Computed values

A C atom (in C2H6Al; bonded to 3 H and Al; one of 2 alike) of reacted AlMe3 (split into C2H6Al (on F and O) and CH3 (on Si)) on a-SiO2 (4.1 F/nm²) (coverage 0.69 per nm²) was studied in r²SCAN ΔSCF on r²SCAN+rVV10 geometries (remark: not checked against measurements; one small patch, and a learned potential made the glass; the surface is metastable, as it has a lower form; other products may be lower), where its core-level C 1s binding-energy shift (relative to C bonded to 3 H and Al in gaseous AlMe3) equals 0.09 eV, its initial-state part of the C 1s shift (relative to C bonded to 3 H and Al in gaseous AlMe3) equals 0.54 eV and its final-state (screening) part of the C 1s shift (relative to C bonded to 3 H and Al in gaseous AlMe3) equals -0.45 eV.
Bismuth on the zinc site in wurtzite zinc(II) oxide was studied in HSE (remark: this charge state isn't settled), where its distance from the Bi atom to its nearest neighbour, O (charge +2) equals 2.09 Å and its displacement of the Bi atom from the lattice site (charge +2) equals 0.01 Å.
Within non-spin-polarized r²SCAN+rVV10//rev-vdW-DF2, the reaction cyclo[CH2CH2CH2CH2CH2CH2]* → cyclo[CH2CH2CH2CH2CH2CH]* + H* on Mo(110) (remark: the same calculation in rev-vdW-DF2 missed its lab check; these minima needn't be the lowest) is found to have a forward barrier from the local minimum just before the transition state of 0.695 eV and a reverse barrier from the local minimum just after the transition state of 1.069 eV.
Within HSE, interstitial hydrogen in amorphous indium gallium zinc oxide (In:Ga:Zn = 2:1:2) (mean over sites, Fermi level at the conduction band minimum, against ½H2) (remark: a learned potential made the glass; not checked against measurements; some of its traps are shallow in r2SCAN, and may ionise in a larger cell) is found to have a formation energy (charge -1) of 0.64 eV.
Within ωB97M-V/C-PCM//B3LYP-D4, the cleavage of the Si–N bond by aqueous F⁻ in the Si(NH2)3-NHSi(CH3)3 cluster model of SiCN (3 further explicit waters, etchant at 1 mol/L, associative path) (remark: this method missed its lab check; the change with temperature is unreliable; ωB97M-V's Si-N barriers are far below those from measured etch rates) is found to have a log10 of the Eyring rate per bond in s⁻¹ (80 °C, 1 mol/L of etchant) of -3.2.
Within r²SCAN, Cu self-diffusion along the Σ7 (111) twist grain boundary in fcc Cu (remark: this method missed its lab check) is found to have a migration barrier of the Cu vacancy (along [3-2-1]) of 0.66 eV, a migration barrier of the Cu vacancy (along [14-5]) of 0.66 eV, a migration barrier of the Cu self-interstitial (along [3-2-1]) of 0.16 eV and a migration barrier of the Cu self-interstitial (along [14-5]) of 0.16 eV.
wurtzite ZnO with Ca on 4.17% of the cation sites (stress-free, one quasi-random Zn46Ca2O48 cell, uniform polarization reversal through the layered hexagonal structure) was studied in r²SCAN (remark: not checked against measurements), where its switching barrier equals 111.5 meV per formula unit, its energy of the reversed state relative to the start, with the dopants left in place equals 0.0 meV per formula unit and its spontaneous polarization (half the charge switched along c) equals 83.0 μC/cm².
The reaction MoCl5 → MoCl4* + Cl* at a full inhibitor layer of ethanol (bound by EtOH → C2H5O* + ½ H2; 4.2 per nm²), less one molecule per cell, on clean (111) facet of Pt (1.67 nm² cell) was studied in rev-vdW-DF2//r²SCAN+rVV10 (remark: not checked against measurements; the inhibitors move aside, over an unknown barrier), where its reaction energy (from the separated reactants to the adsorbed products) equals -1.15 eV.